DFT results

According to mBEEF, a neutral P-on-In antisite (next to 3 P and 1 Sb) in In2GaPSb2 in P3m1 (24-atom cell, from the pure elements) (remark: doubtful: it includes the strain energy of another functional's geometry) has an energy of formation of 2.78 eV.